DFT results

compound	case	method	remark	C_Q(¹⁷O) [MHz]	η (EFG)
InGaZnO4 (amorphous, quench rate = 270 K/ps)	O atom (bonded to 1 Ga and 2 Zn; 3.60 Å from the defect) at interstitial H (charge +1; as a hydroxyl; nearest metals Ga at 2.5 Å, Ga at 2.6 Å, Ga at 2.7 Å, In at 2.8 Å and Zn at 2.8 Å)	r2SCAN	such values missed their lab check; a learned potential made the glass	3.92	0.22